Simulation summary

Compound; Space group; Method; Width of the energy range where the principal components of Re ε differ in sign [eV]; Average interband contribution to Im(ε) in the 800–2500 nm range
Ag-Au-In compound Ag2Au4In3; #12; r2SCAN; 0.00; 49
Co-Ni-Cu compound Co2NiCu; #99; r2SCAN; 0.00; 45